Calculated properties

Crystal & Symmetry & Case & Theory & Remark & Isotropic hyperfine interaction with the ²⁹Si nucleus [MHz] & Anisotropic ²⁹Si hyperfine constant b (A∥ = a + 2b) [MHz] \\
\hline
4H-carborundum & - & scandium on the silicon site paired with an oxygen interstitial defect (Sc_Si–O_i), 4H polytype, charge +1, spin 1, on the quasi-cubic site of Si, about C1 symmetry, nucleus: Si with 4 C at 1.85 to 1.88 Å, 3.76 Å from the atom with the most spin & DD-PBE0 on HSE06 geometries & the ground state is unsure; the isotropic part lacks core polarization & 10.6 & -0.58 \\
elemental silicon & - & substitutional antimony dopant paired with a substitutional selenium dopant (SbSi–SeSi), charge 0, spin 1/2, about C3v symmetry, nucleus: Si with 4 Si at 2.36 Å, 4.46 Å from the atom with the most spin, mean of 3 alike & HSE06 & probably depends on the cell's size; the isotropic part lacks core polarization & -14.6 & 0.09 \\
β-trisilicon tetranitride & P6_3/m & magnesium on the silicon site paired with a silicon-on-nitrogen antisite (MgSi–SiN), charge 0, spin 1/2, on the N site with 3 Si at a mean 1.73 Å, about Cs symmetry, nucleus: Si with 3 N at 1.75 to 1.76 Å, with the most spin & PBEsol on HSE06 geometries & the isotropic part lacks core polarization & -589 & -29.6 \\